First-principles data

When gaseous Ti(tBu)(OMe)2 (name: (tert-butyl)dimethoxotitanium) is calculated with ωB97M-V//ωB97X-D3(BJ) (remark: not checked against measurements), the AIE is 6.03 eV.
When gaseous NbF4(NHMe2) (name: (dimethylamine)tetrafluoroniobium) is calculated with ωB97M-V//ωB97X-D3(BJ) (remark: not checked against measurements), the AIE is 7.02 eV.
When gaseous Zr(NMe2)2(SMe) (name: bis(dimethylamido)(methanethiolato)zirconium) is calculated with ωB97M-V//ωB97X-D3(BJ) (remark: not checked against measurements), the AIE is 5.54 eV.
When gaseous Cr(CO)5(OH2) (name: aquapentacarbonylchromium) is calculated with ωB97M-V//ωB97X-D3(BJ) (remark: not checked against measurements; far from the other functionals; the double hybrid and the other functionals disagree), the AIE is 6.80 eV.